Compound, Symmetry, Theory, Formation energy [eV atom⁻¹]
Hg4MgSeTe4, R3m, PET-OMAD-S (machine-learned potential), -0.27